| Formula | Symmetry | Case | Method | Result | experimental value |
|---|---|---|---|---|---|
| Pt2PdNiSi4 | No. 6 | - | PBEsol | unit-cell parameter a 5.440 Å; unit-cell parameter b 3.509 Å; c lattice constant 5.888 Å; crystallographic density Dx 9.861 g/cm³; average nearest-neighbor distance 2.371 Å; angle between the a and c axes of the conventional cell 90.25 ° | - |
| Sn3Ge4Te7 | No. 12 | +3% isotropic strain within the (010) plane | r2SCAN | unit-cell parameter a 19.50 Å; unit-cell parameter b 4.279 Å; c lattice constant 10.99 Å; crystallographic density Dx 6.018 g/cm³; average nearest-neighbor distance 2.993 Å; shortest bond length from Ge to its first coordination sphere 2.868 Å | - |
| PbGeTi2O6 | No. 107 | - | PBE | unit-cell parameter a 5.357 Å; c lattice constant 9.732 Å; crystallographic density Dx 5.607 g/cm³; average nearest-neighbor distance 1.954 Å | - |
| KCr8O13 | No. 148 | - | PBE+U | unit-cell parameter a 7.821 Å; c lattice constant 14.06 Å | - |
| YSc2Al2N5 | R3m | R3m order with 20% unlike pairs | PBEsol | unit-cell parameter a 3.114 Å; c lattice constant 38.05 Å; crystallographic density Dx 4.722 g/cm³; average nearest-neighbor distance 2.178 Å | - |
| cubic RbPbBr3 | No. 221 | at 6 GPa | PBE | unit-cell parameter a 5.597 Å; crystallographic density Dx 5.041 g/cm³; average nearest-neighbor distance 3.030 Å; shortest bond length from Rb to its first coordination sphere 3.958 Å; maximum first-shell bond length around rubidium 3.958 Å; volume change -18.18 % | - |
| CoCu2Al3 | No. 42 | - | PBEsol | unit-cell parameter a 4.686 Å; unit-cell parameter b 8.923 Å; c lattice constant 7.671 Å; crystallographic density Dx 5.529 g/cm³; average nearest-neighbor distance 2.433 Å | - |
| cubic AlSb | - | uniaxially strained by -1% along [111] | PBEsol | unit-cell parameter a 6.157 Å; crystallographic density Dx 4.233 g/cm³; average nearest-neighbor distance 2.658 Å; shortest bond length from Sb to its first coordination sphere 2.658 Å; maximum first-shell bond length around antimony 2.669 Å; mean transverse strain ε_trans 0.227 % | unstrained AlSb (F-43m): density 4.3 g/cm³; unstrained AlSb (zincblende, F-43m): a = 6.14 Å (298 K) |